YTe (space group P-6m2) by r²SCAN+rVV10 => CIELAB lightness L* 63, CIELAB a* 1, CIELAB yellow-blue coordinate b* -3, CIELAB chroma C* 3